{"formula": "monoclinic zirconium dioxide", "case": "substitutional Al on the Zr site (Al_Zr), charge 0, spin 1/2, about C1 symmetry, nucleus: O with 1 Al at 2.11 Å and 2 Zr at 2.32 to 2.34 Å, with the most spin", "xc": "r²SCAN on HSE06 geometries", "remark": "a lower, rearranged state exists", "oxygen-17 quadrupole coupling constant (QCC) [MHz]": -13.3, "site spin magnetisation (Voronoi-cell integration) [electrons]": 0.814}
{"formula": "baddeleyite-type hafnia", "case": "substitutional In on the Hf site (In_Hf), charge +1, spin 1, about C1 symmetry, nucleus: O with 2 Hf at 2.07 to 2.10 Å and 1 In at 2.08 Å, 2.77 Å from the atom with the most spin", "xc": "r²SCAN on HSE06 geometries", "remark": "a lower, rearranged state exists", "oxygen-17 quadrupole coupling constant (QCC) [MHz]": -2.38, "site spin magnetisation (Voronoi-cell integration) [electrons]": 0.097}
{"formula": "4H-SiC", "sg": "P63mc", "case": "interstitial O, 4H polytype, charge -1, spin 1/2, about Cs symmetry, nucleus: O with 1 C at 1.41 Å and 2 Si at 1.63 to 2.01 Å, part of the defect, 1.63 Å from the atom with the most spin", "xc": "r²SCAN on HSE06 geometries", "remark": "this charge is never the stable one; probably depends on the cell's size", "oxygen-17 quadrupole coupling constant (QCC) [MHz]": -8.69, "site spin magnetisation (Voronoi-cell integration) [electrons]": 0.009}
{"formula": "cubic indium(III) oxide", "case": "O self-interstitial complexed with substitutional Si on the In site (O_i–Si_In), charge 0, spin 1/2, on the In site with 6 O at a mean 2.19 Å, about C1 symmetry, nucleus: O with 1 Si at 1.62 Å and 1 In at 2.47 Å, part of the defect, 2.09 Å from the atom with the most spin", "xc": "DD-PBE0 on HSE06 geometries", "remark": "this charge is never the stable one; the sign means little, as η is near 1", "oxygen-17 quadrupole coupling constant (QCC) [MHz]": 4.49}
{"formula": "α-Al2O3", "sg": "R-3c", "case": "vacancy of Al, charge +2, spin 3/2, about C1 symmetry, nucleus: O with 4 Al at 1.88 to 2.04 Å, 5.12 Å from the atom with the most spin", "xc": "r²SCAN on HSE06 geometries", "remark": "a lower, rearranged state exists; the state is in doubt; the sign means little, as η is near 1", "oxygen-17 quadrupole coupling constant (QCC) [MHz]": -1.40}
{"formula": "monoclinic IGZO (InGaZnO4)", "sg": "P2/m, No. 10", "case": "substitutional N on the O site complexed with substitutional N on the O site (N_O–N_O), Ga and Zn ordered in rows, charge +3, spin 1/2, on the O site with 2 Ga and 2 Zn at a mean 1.99 Å and the O site with 1 Ga and 3 In at a mean 2.15 Å, about Cs symmetry, nucleus: O with 2 Ga at 1.83 to 1.89 Å and 2 Zn at 2.12 to 2.13 Å, 4.02 Å from the atom with the most spin", "xc": "r²SCAN on HSE06 geometries", "oxygen-17 quadrupole coupling constant (QCC) [MHz]": -2.66, "site spin magnetisation (Voronoi-cell integration) [electrons]": 0.017}
{"formula": "alpha-quartz silica", "case": "O self-interstitial complexed with a H interstitial defect (O_i–H_i), charge 0, spin 1/2, about C1 symmetry, nucleus: O with 1 H at 0.98 Å and 1 Si at 1.95 Å, part of the defect and with the most spin", "xc": "r²SCAN on HSE06 geometries", "oxygen-17 quadrupole coupling constant (QCC) [MHz]": 10.2, "site spin magnetisation (Voronoi-cell integration) [electrons]": 0.660}
{"formula": "tetragonal hafnium silicate (HfSiO4)", "sg": "I41/amd, No. 141", "case": "Si-on-Hf antisite (Si_Hf), charge +2, spin 1, about C1 symmetry, nucleus: O with 1 Si at 1.57 Å and 1 Hf at 2.06 Å, 2.85 Å from the atom with the most spin", "xc": "r²SCAN on HSE06 geometries", "remark": "a lower, rearranged state exists", "oxygen-17 quadrupole coupling constant (QCC) [MHz]": -2.55, "site spin magnetisation (Voronoi-cell integration) [electrons]": 0.133}
{"formula": "β-Si3N4", "sg": "P63/m", "case": "interstitial O next to interstitial O, charge -1, spin 1/2, about C1 symmetry, nucleus: O with 2 Si at 1.64 to 1.69 Å, part of the defect, 2.24 Å from the atom with the most spin", "xc": "r²SCAN on HSE06 geometries", "oxygen-17 quadrupole coupling constant (QCC) [MHz]": -4.11, "site spin magnetisation (Voronoi-cell integration) [electrons]": 0.088}
{"formula": "zinc oxide (ZnO)", "case": "missing Zn atom complexed with substitutional Cu on the Zn site (V_Zn–Cu_Zn), charge +1, spin 2, about C1 symmetry, nucleus: O with 3 Zn at 2.01 Å, 5.11 Å from the atom with the most spin", "xc": "r²SCAN on HSE06 geometries", "remark": "the ground state is unsure; sensitive to the k-mesh", "oxygen-17 quadrupole coupling constant (QCC) [MHz]": -6.67, "site spin magnetisation (Voronoi-cell integration) [electrons]": 0.561}
{"formula": "monoclinic gallium(III) oxide", "case": "O self-interstitial complexed with the O self-interstitial (O_i–O_i), charge +1, spin 1/2, about C1 symmetry, nucleus: O with 3 Ga at 1.84 to 1.94 Å, 2.69 Å from the atom with the most spin", "xc": "r²SCAN on HSE06 geometries", "remark": "this charge is never the stable one", "oxygen-17 quadrupole coupling constant (QCC) [MHz]": 6.05, "site spin magnetisation (Voronoi-cell integration) [electrons]": 0.018}
{"formula": "monoclinic HZO (HfZrO4)", "sg": "Pc, No. 7", "case": "substitutional Al on the Hf site (Al_Hf), polar orthorhombic phase, Hf and Zr in alternate (001) planes, charge +1, spin 1, about C1 symmetry, nucleus: O with 1 Hf at 2.02 Å, 1 Zr at 2.12 Å and 1 O at 2.26 Å, 2.78 Å from the atom with the most spin", "xc": "r²SCAN on HSE06 geometries", "remark": "a lower, rearranged state exists", "oxygen-17 quadrupole coupling constant (QCC) [MHz]": -9.28, "site spin magnetisation (Voronoi-cell integration) [electrons]": 0.563}
{"formula": "magnesium oxide (MgO)", "case": "substitutional P on the O site (P_O), charge 0, spin 1/2, about D3d symmetry, nucleus: O with 6 Mg at 2.09 to 2.18 Å, 3.01 Å from the atom with the most spin, mean of 6 alike", "xc": "r²SCAN on HSE06 geometries", "oxygen-17 quadrupole coupling constant (QCC) [MHz]": -0.50, "site spin magnetisation (Voronoi-cell integration) [electrons]": 0.044}